First-principles data

r2SCAN+rVV10 gives C8H5F2N3S (P2_1/c) a hole mass along the b-axis of 5.9 m_e and a hole effective mass at 2 degrees from the direction perpendicular to the ab plane of 39 m_e. r2SCAN+rVV10 predicts that Ba2Ce3S8 (C2/m) has a 5p-projected electron count per Ba site in the occupied bands of 6.0, an occupied Ba 5p band center relative to the valence band maximum of -11.64 eV, a 5d-projected electron count per Ce site in the occupied bands of 2.1, a 4f-projected electron count per Ce site in the occupied bands of 1.0, an occupied Ce 4f band center relative to the valence band maximum of -0.57 eV and a 3p-projected electron count per S site in the occupied bands of 4.7. DFT-r2SCAN predicts that Y3Cu4Si2 (P-62m) has an interband contribution to ε2 at 0.5 eV of 22, an interband contribution to ε2 at 0.75 eV of 16, an interband contribution to ε2 at 1 eV of 21, an interband contribution to ε2 at 1.25 eV of 17, an interband contribution to ε2 at 1.5 eV of 18 and an interband contribution to ε2 at 2 eV of 14. DFT-r2SCAN predicts that IrCu3 (R-3m) has a 5d-projected electron count per Ir site in the occupied bands of 8.0, an occupied Ir 5d band centre relative to EF of -3.44 eV, a 3d-projected electron count per Cu site in the occupied bands of 9.8 and an occupied Cu 3d band centre relative to EF of -2.83 eV. DFT-HSE06 gives Rb3Tb3ZrS8 (R-3m) (remark: 4f levels left out) a theoretical minimum direct band gap of 2.72 eV. DFT-r2SCAN predicts that HfTa2 (P6_3/mmc) has an average interband dielectric loss factor ε″ over the 800–2500 nm band of 46. r2SCAN+U predicts that Sr3MnTi2O9 (P-3m1) has a net spin moment of 0.00 μB/atom. DFT-r2SCAN gives MgPd5P2 (Immm) an unscreened Drude plasma energy of 4.32 eV, an unscreened plasma energy (minimum over polarisation directions) of 3.90 eV, a lowest plasmon frequency of 17.69 eV, a LSPR quality factor −ε′/ε″ (λ = 633 nm) of 0.32, an absorptance averaged over the solar spectrum in the opaque limit of 40 % and a fraction of daylight transmitted by a 10-nm-thick film of 35 %. r2SCAN+rVV10 gives C12H12N2O2 (P2_1/c) a C44 of 5.3 GPa, a C55 of 12.3 GPa, a C66 of 9.1 GPa, a C15 of -0.7 GPa, a C25 of 1.2 GPa and a C35 of 3.3 GPa. DFT-r2SCAN predicts that Ca2AgSn2 (P4/mbm) has a wavelength of the reflectance dip of 460 nm and a reflectivity at the bottom of the spectral dip of 42 %. DFT-HSE06 gives Li2InRhO4 (P2/m) a theoretical minimum direct band gap of 3.21 eV and a theoretical band gap including spin-orbit coupling of 3.21 eV. r2SCAN+rVV10 shifted to the HSE06 gap predicts that C14H18Br2N2 (P1) has a real part of the refractive index at 589 nm with the electric field 34° off the b axis of 1.63, a RI at 589 nm (31° from the c axis) of 1.89 and an index of refraction at 36° to the a-axis for a wavelength of 589 nm of 2.00.